AlAs (space group F-43m), Zn interstitial at the As-core 90° Shockley partial dislocation, Burgers vector 1/6⟨112⟩, line along ⟨110⟩, glide plane (111), core structure: glide set, with the double-period reconstruction, one defect per 16.1 Å of line / DFT (r2SCAN) (remark: not checked against measurements) / charge transition level ε(+2/0) in the bulk, relative to the VBM 1.06 eV
Si (space group Fd-3m), interstitial Cu at the Frank partial of vacancy type, Burgers vector 1/3⟨111⟩, line along ⟨110⟩, fault plane (111), core structure: 5/7 ring, with every atom fourfold, one defect per 15.4 Å of line / DFT (r2SCAN) (remark: not checked against measurements) / ε(+1/0) − E_VBM,bulk at the core 0.35 eV / charge transition level ε(+1/0) in the bulk, relative to the VBM 0.66 eV
GaAs (space group F-43m), Be interstitial at the As-core 90° Shockley partial dislocation, Burgers vector 1/6⟨112⟩, line along ⟨110⟩, glide plane (111), core structure: glide set, with the double-period reconstruction, one defect per 16.0 Å of line / DFT (r2SCAN) (remark: not checked against measurements) / charge transition level ε(+2/0) in the bulk, relative to the VBM 0.55 eV
InP (space group F-43m), vacant In site at the P-core 90° Shockley partial dislocation, Burgers vector 1/6⟨112⟩, line along ⟨110⟩, glide plane (111), core structure: glide set, with the double-period reconstruction, one defect per 16.7 Å of line / HSE06 on r²SCAN geometries (remark: not checked against measurements; includes the potential of a charged line, which depends on the cell; a neighbour fills the vacancy at the core or in the bulk) / ε(-1/-3) − E_VBM,bulk at the core 1.18 eV